Calculated properties

HSE03 gives the (110) surface of Al2Se3 (space group Imm2) (14.5 Å film) an electron affinity of 3.79 eV.